First-principles data

According to PET-OMat-S (machine-learned potential), Ge substituting for In in TlCu2InCl6 [R-3] (1 in 4) has a substitution energy E_sub of 1.19 eV. According to r²SCAN, Mn substituting for V in VOF2 [Pnn2] (1 in 8) has a substitution energy E_sub of 2.89 eV. At the rVV10 level, Sb substituting for Te (site 2 of 3) in trigonal NbHf2S3Te3 [No. 156] (1/12 substitution) (remark: doubtful) shows a substitution energy E_sub of 1.07 eV. At the PBEsol level, S substituting for P in tetragonal ZnAcPO [No. 129] (1/8 substitution) (remark: doubtful) shows a substitution energy E_sub of -0.48 eV.